First-principles data

Task: estimate the CCSD(T)//ωB97X-D3(BJ) result for the gas-phase dissociative electron attachment e⁻ + CoF2Cl → CoFCl + F⁻ (remark: not checked against measurements).
Answer: thermodynamic threshold (T = 0 K) -0.25 eV

Task: estimate the RPBE//r2SCAN+rVV10 result for the reaction O-SiHMe2* + H → O-SiMe2* + H2 (hydrogen abstraction by a radical; following O-H* + SiH2Me2 → O-SiHMe2* + H2; the grafted Si is bonded to one O of the surface) on OH-terminated α-cristobalite SiO₂(101) with 4.9 OH nm⁻² as single silanols (1.63 nm² supercell) (remark: not checked against measurements; no saddle was found).
Answer: overall ΔE‡ including the desorption step (greatest rise from any state to any that follows it) 0.00 eV

Q: What does HSE06 give for interstitial O atom in the vicinity of the a-HfO₂/a-InGaZn₄O₇ interface (3.3 Å into the amorphous InGaZn4O7 from interface 1, bonded to 1 O + 2 Zn at charge 0, bonded to 1 Hf + 3 Zn at charge -2) (remark: one site in one model; includes a wider rearrangement of the stack; the defect moves or rebonds away from this site; not converged with the cell's size; its depth differs with its charge; this method missed its lab check)?
A: The effective Hubbard correlation energy U of the defect at charge -1 is -0.55 eV.

Q: What does r2SCAN+rVV10 give for Zr(NEtMe)4 adsorbed on Si(100)-(2×1), with one F on each dimer atom (molecular adsorption, coverage 0.42 nm⁻²) (remark: partly dissociated, with a bond stretched by over 18%; at best metastable, as a reacted form is lower in r2SCAN+rVV10)?
A: The shortest adsorbate–surface Zr–F distance is 2.31 angstrom, the shortest adsorbate–surface N–Si distance is 1.84 angstrom, the largest-magnitude change in Zr-N bond length on adsorption (signed) is 0.401 angstrom, the largest-magnitude change in C-N bond length on adsorption (signed) is 0.037 angstrom and the largest-magnitude change in C-H bond length on adsorption (signed) is -0.014 angstrom.

Q: What does r²SCAN give for W_Si-V_Si pair in W₅Si₃ (I4/mcm) (remark: not checked against measurements; a lower path may exist)?
A: The ΔVm for basal-plane hops is 12.4 Å³, the Vineyard attempt frequency in the basal plane is 5.5 THz and the magnitude of the imaginary frequency at the saddle point for basal-plane migration is 6.6 THz.

Q: What does ωB97X-D3(BJ) give for gaseous RuO2H2⁺ (doublet, rearranged, cation of: dihydridodioxoruthenium)?
A: The min. Hirshfeld spin on one H atom is 0.01 and the highest hydrogen atomic spin population (Hirshfeld) is 0.02.

Task: estimate the r²SCAN result for Liᵢ in monoclinic Ga₂O₃ (net charge +1 e) (remark: such values missed their lab check, which had only other elements).
Answer: initial-state chemical shift of the gallium 2p binding energy for one atom 2.3 Å from the centre of the defect, referenced to the perfect lattice 0.69 eV, initial-state chemical shift of the gallium 2p binding energy for one atom 2.4 Å from the centre of the defect, referenced to the perfect lattice 0.62 eV, initial-state contribution to the Ga 2p XPS binding-energy shift from the pristine crystal, averaged over 2 atoms 2.6 Å from the defect centre 0.49 eV and initial-state contribution to the Ga 2p XPS binding-energy shift from the pristine crystal, averaged over 2 atoms 3.1 Å from the defect centre 0.37 eV

Q: What does r2SCAN on HSE06 geometries give for W_Si in 4H-SiC (4H polytype, charge -1, spin 3/2, on the hexagonal site of Si, about C3v symmetry, nucleus: Si with 4 C at 1.85 to 1.90 Å, 3.11 Å from the atom with the most spin, mean of 6 alike) (remark: the isotropic part lacks core polarization)?
A: The Si-29 contact hyperfine constant is -18.8 MHz and the A_dip(²⁹Si) (A∥ = A_iso + 2A_dip) is -0.93 MHz.

Q: What does ωB97M-V//ωB97X-D3(BJ) give for the gas-phase dissociation n-C4F9⁺ → 1-C4F8 + F⁺ (parent molecule: nonafluorobutyl radical) (remark: not checked against measurements)?
A: The energy change on dissociation at 0 K is 11.02 eV.

Task: estimate the ωB97X-V result for the transition state for gas-phase ligand exchange between MoF₆ and AlI₃ to give MoF₅I and AlFI₂ (step 1 of the 2-step singlet mechanism).
Answer: imaginary frequency magnitude 61 cm⁻¹ and total Hirshfeld charge of the reactant 1 fragment 0.22 e

Q: What does r2SCAN+rVV10 give for the initially bare (0001) surface of α-Al₂O₃ after O → 2 F exchange at 2.9 O sites per nm² (1.37 nm² surface cell)?
A: The shift of the vacuum level from the unmodified surface, relative to the potential deep in the slab is 0.90 eV.

Q: What does harmonic transition-state theory on rev-vdW-DF2 give for the decomposition of surface-bound CH₃C to surface-bound CH₂C and hydrogen adatom on Rh(211) (remark: this method missed its lab check on barriers)?
A: The log10 k_fwd (s⁻¹) at 200 °C is 6.4, the log10 k_fwd (s⁻¹) at 300 °C is 7.5, the log10 k_fwd (s⁻¹) at 400 °C is 8.2 and the log10 of the reverse rate constant in s⁻¹ at 300 °C, per site at unit coverages is 5.9.